DFT results

A two-dimensional (2D) nanosheet of Mo2S3Se (+0.75% uniaxial strain along the shortest lattice vector) was studied in SCAN (remark: doubtful), where its electron affinity χ equals 4.19 eV. Within PBE+D3(BJ), SnPtSe4 (P-3m1) is found to have a V/N of 22.5 Å^3/atom.